Simulation summary

| formula | symmetry | case | method | remark | E<sub>f</sub> [eV atom⁻¹] |
|---|---|---|---|---|---|
| ordered SnPbSSe<sub>0.5</sub>Te<sub>0.5</sub> | Pm, no. 6 | 2/2 SL | TPSS | doubtful: it includes the strain energy of another functional's geometry | -0.43 |